{"compound": "Ti4MoC2N3", "space_group": "R3m, no. 160", "method": "DFT-PBEsol", "density [g/cm³]": 6.083, "mean distance to the nearest neighbour [Å]": 2.108, "lattice constant a [Å]": 3.003, "lattice constant c [Å]": 37.06, "mean distance from the Mo site to its 6 nearest neighbours [Å]": 2.163}
{"compound": "IrAu5", "space_group": "C2/m, no. 12", "method": "DFT (r2SCAN)", "density [g/cm³]": 19.22, "β of the conventional cell [°]": 103.7, "mean distance from the Ir site to its 12 nearest neighbours [Å]": 2.856}
{"compound": "TaTi2", "space_group": "Fd-3m, no. 227", "method": "DFT (r2SCAN)", "density [g/cm³]": 8.817, "mean distance to the nearest neighbour [Å]": 2.793, "lattice constant a [Å]": 7.470, "mean distance from the Ti site to its 6 nearest neighbours [Å]": 2.641}
{"compound": "ordered K2MgSn0.5Si0.5", "space_group": "Amm2, no. 38", "method": "DFT (r2SCAN)", "density [g/cm³]": 1.983, "mean distance to the nearest neighbour [Å]": 3.140, "lattice constant a [Å]": 6.388, "lattice constant b [Å]": 10.81, "lattice constant c [Å]": 8.528, "mean distance from the K site to its 15 nearest neighbours [Å]": 4.011}
{"compound": "Se", "space_group": "P-1", "system": "at 1 GPa", "method": "rev-vdW-DF2", "density [g/cm³]": 4.695, "mean distance to the nearest neighbour [Å]": 2.372, "mean distance from the Se site to its 2 nearest neighbours [Å]": 2.392, "experimental value": "Se (gray (metallic), hexagonal, P3121) at ambient pressure: density 4.81 g/cm³ (293 K)"}
{"compound": "Nb2Mo5Co", "space_group": "Pmmm, no. 47", "method": "DFT (r2SCAN)", "density [g/cm³]": 9.604, "mean distance to the nearest neighbour [Å]": 2.695, "lattice constant a [Å]": 3.183, "lattice constant b [Å]": 4.442, "lattice constant c [Å]": 8.858, "mean distance from the Nb site to its 14 nearest neighbours [Å]": 2.911}
{"compound": "ordered Ti0.5Zr0.5Se1.75Te0.25", "space_group": "Pm, no. 6", "method": "r2SCAN+D3(BJ)", "density [g/cm³]": 5.419, "mean distance to the nearest neighbour [Å]": 2.605, "lattice constant a [Å]": 6.403, "lattice constant b [Å]": 3.694, "lattice constant c [Å]": 12.42, "β of the conventional cell [°]": 90.08}
{"compound": "ordered ReSe1.25Te0.75", "space_group": "P3m1, no. 156", "method": "r2SCAN+D3(BJ)", "density [g/cm³]": 9.298, "mean distance to the nearest neighbour [Å]": 2.556, "lattice constant a [Å]": 3.501, "lattice constant c [Å]": 25.62, "mean distance from the Re site to its 6 nearest neighbours [Å]": 2.577}
{"compound": "NaO2Br", "space_group": "C2/c, no. 15", "method": "DFT-PBEsol", "density [g/cm³]": 3.621, "mean distance to the nearest neighbour [Å]": 1.909, "lattice constant a [Å]": 6.601, "lattice constant b [Å]": 6.485, "lattice constant c [Å]": 6.611, "β of the conventional cell [°]": 119.0}
{"compound": "Cd6Rh2Pt", "space_group": "P-3m1, no. 164", "method": "DFT (r2SCAN)", "density [g/cm³]": 11.09, "mean distance to the nearest neighbour [Å]": 2.780, "lattice constant a [Å]": 4.628}
{"compound": "MoAu", "space_group": "Pm-3m", "method": "DFT-PBEsol", "density [g/cm³]": 14.90, "mean distance to the nearest neighbour [Å]": 2.768, "lattice constant a [Å]": 3.196, "mean distance from the Mo site to its 8 nearest neighbours [Å]": 2.768}
{"compound": "SmPt2Zn2", "space_group": "P4/mmm, no. 123", "method": "DFT-PBEsol", "density [g/cm³]": 11.94, "mean distance to the nearest neighbour [Å]": 2.661, "lattice constant a [Å]": 4.076, "lattice constant c [Å]": 5.620, "mean distance from the Sm site to its 16 nearest neighbours [Å]": 3.317}
{"compound": "MoFeIrSi", "space_group": "R3m, no. 160", "method": "DFT-PBEsol", "density [g/cm³]": 11.92, "mean distance to the nearest neighbour [Å]": 2.549, "lattice constant a [Å]": 4.186, "lattice constant c [Å]": 10.25, "mean distance from the Si site to its 8 nearest neighbours [Å]": 2.563}
{"compound": "LaAu2CdGa2", "space_group": "P-3m1", "method": "DFT-PBEsol", "density [g/cm³]": 10.59, "mean distance to the nearest neighbour [Å]": 2.755, "lattice constant a [Å]": 4.472, "lattice constant c [Å]": 7.105, "mean distance from the Cd site to its 12 nearest neighbours [Å]": 2.993}
{"compound": "Y3As4", "space_group": "I-43d, no. 220", "method": "DFT-PBEsol", "density [g/cm³]": 6.130, "mean distance to the nearest neighbour [Å]": 2.917, "lattice constant a [Å]": 8.498, "mean distance from the Y site to its 8 nearest neighbours [Å]": 2.941}
{"compound": "Au3PdSn3", "space_group": "R-3", "method": "DFT (r2SCAN)", "density [g/cm³]": 10.98, "mean distance to the nearest neighbour [Å]": 2.729, "lattice constant a [Å]": 8.021, "lattice constant c [Å]": 17.16, "mean distance from the Pd site to its 9 nearest neighbours [Å]": 2.909}
{"compound": "La9Fe2Sn3", "space_group": "P-3m1, no. 164", "method": "DFT (r2SCAN)", "density [g/cm³]": 6.729, "mean distance to the nearest neighbour [Å]": 2.822, "lattice constant a [Å]": 7.357, "lattice constant c [Å]": 9.044, "mean distance from the Fe site to its 6 nearest neighbours [Å]": 2.603}
{"compound": "In2Hf2O7", "space_group": "C2/m, no. 12", "method": "hybrid DFT (HSE06)", "density [g/cm³]": 6.984, "mean distance to the nearest neighbour [Å]": 1.988, "lattice constant a [Å]": 6.752, "lattice constant b [Å]": 9.107, "lattice constant c [Å]": 5.492, "β of the conventional cell [°]": 100.3}
{"compound": "TiV3In2Si2", "space_group": "P3m1, no. 156", "method": "DFT (r2SCAN)", "density [g/cm³]": 5.835, "mean distance to the nearest neighbour [Å]": 2.500, "lattice constant a [Å]": 3.364, "lattice constant c [Å]": 14.13, "mean distance from the Si site to its 6 nearest neighbours [Å]": 2.385}
{"compound": "Bi2S3", "space_group": "R-3m, no. 166", "method": "DFT (r2SCAN)", "density [g/cm³]": 6.961, "mean distance to the nearest neighbour [Å]": 2.753, "lattice constant a [Å]": 3.950, "lattice constant c [Å]": 27.23, "mean distance from the S site to its 6 nearest neighbours [Å]": 2.765, "experimental value": "Bi2S3 (bismuthinite, Pnma): density 6.78 g/cm³ (natural mineral)"}
{"compound": "Al6SbAs5", "space_group": "R3, no. 146", "method": "hybrid DFT (HSE06)", "density [g/cm³]": 3.820, "mean distance to the nearest neighbour [Å]": 2.475, "lattice constant a [Å]": 7.034, "lattice constant c [Å]": 20.04, "mean distance from the Sb site to its 4 nearest neighbours [Å]": 2.619}
{"compound": "ScZrNO2", "space_group": "I212121, no. 24", "method": "hybrid DFT (HSE06)", "density [g/cm³]": 4.866, "mean distance to the nearest neighbour [Å]": 2.067, "lattice constant a [Å]": 5.367, "lattice constant b [Å]": 5.708, "lattice constant c [Å]": 8.118, "mean distance from the Zr site to its 6 nearest neighbours [Å]": 2.141}
{"compound": "NbMnPd6", "space_group": "P4/mmm", "method": "DFT-PBEsol", "density [g/cm³]": 11.13, "mean distance to the nearest neighbour [Å]": 2.738, "lattice constant a [Å]": 5.504, "lattice constant c [Å]": 3.874, "mean distance from the Nb site to its 12 nearest neighbours [Å]": 2.741}
{"compound": "Zn2GaGe", "space_group": "Pmma", "method": "DFT-PBEsol", "density [g/cm³]": 6.948, "mean distance to the nearest neighbour [Å]": 2.720, "lattice constant a [Å]": 3.967, "lattice constant b [Å]": 3.863, "lattice constant c [Å]": 8.519, "mean distance from the Ge site to its 12 nearest neighbours [Å]": 2.941}
{"compound": "AlSeF", "space_group": "C2/m, no. 12", "method": "r2SCAN+D3(BJ)", "density [g/cm³]": 3.649, "mean distance to the nearest neighbour [Å]": 1.953, "lattice constant b [Å]": 3.704, "lattice constant c [Å]": 5.241, "β of the conventional cell [°]": 112.3, "mean distance from the Al site to its first shell of neighbours [Å]": 1.717}
{"compound": "NiCoGe", "space_group": "P63/mmc, no. 194", "method": "DFT-PBEsol", "density [g/cm³]": 9.349, "mean distance to the nearest neighbour [Å]": 2.353, "lattice constant a [Å]": 3.966, "lattice constant c [Å]": 4.961, "mean distance from the Ni site to its 14 nearest neighbours [Å]": 2.587}
{"compound": "Ni3Pd3Ga2", "space_group": "Pmmm, no. 47", "method": "DFT-PBEsol", "density [g/cm³]": 10.33, "mean distance to the nearest neighbour [Å]": 2.572, "lattice constant a [Å]": 3.612, "lattice constant b [Å]": 3.747, "lattice constant c [Å]": 7.537, "mean distance from the Pd site to its 12 nearest neighbours [Å]": 2.634}
{"compound": "Pd8Zn2Pb", "space_group": "C2/m, no. 12", "method": "DFT (r2SCAN)", "density [g/cm³]": 11.65, "mean distance to the nearest neighbour [Å]": 2.630, "lattice constant a [Å]": 13.94, "lattice constant b [Å]": 4.069, "lattice constant c [Å]": 6.245, "β of the conventional cell [°]": 106.8}
{"compound": "Sr2FeWO6", "space_group": "Fm-3m, no. 225", "system": "spins alternating (001) planes", "method": "DFT-PBEsol", "density [g/cm³]": 7.167, "mean distance to the nearest neighbour [Å]": 2.100}
{"compound": "TaRh2", "space_group": "Cmcm, no. 63", "method": "DFT (r2SCAN)", "density [g/cm³]": 14.23, "mean distance to the nearest neighbour [Å]": 2.674, "lattice constant a [Å]": 3.807, "lattice constant b [Å]": 12.05, "lattice constant c [Å]": 3.936, "shortest distance from Rh to another atom [Å]": 2.637}
{"compound": "MnNbS4", "space_group": "P2/m, no. 10", "method": "r2SCAN+D3(BJ)", "density [g/cm³]": 3.875, "mean distance to the nearest neighbour [Å]": 2.395, "lattice constant a [Å]": 5.913, "lattice constant b [Å]": 3.427, "lattice constant c [Å]": 6.122, "β of the conventional cell [°]": 107.5}
{"compound": "LaSb2", "space_group": "P4/nmm, no. 129", "method": "DFT-PBEsol", "density [g/cm³]": 7.239, "mean distance to the nearest neighbour [Å]": 3.202, "lattice constant a [Å]": 4.519, "lattice constant c [Å]": 8.591, "mean distance from the La site to its 9 nearest neighbours [Å]": 3.301}